Simulation summary

We ran ωB97X-V on the gas-phase reaction MoOF4 + cyclo[NHSiH2NHSiH2] → Mo(cyclo[NSiH2NHSiH2])(OH)F4 (second reactant: a molecular model of a silazane ring of two Si; surface modeled: silicon nitride) and found that its Hirshfeld charge of the molybdenum atom in the product is 1.05 e.
When the point defect C_i in Al3Ru2 (space group I4/mmm, No. 139) is calculated with DFT-r2SCAN, the relaxation volume in a 245-site supercell is 8.0 Å^3, the minimum interatomic distance between the defect atom and Al is 1.95 Å and the Bader net charge of the carbon atom forming the defect is -1.69 e.